Computed values

Formula  Space group  Functional  ρ [g/cm^3]  Energy relative to the most stable decomposition products [meV atom⁻¹]
Tb4O4S3  Amm2  r2SCANh  7.05  24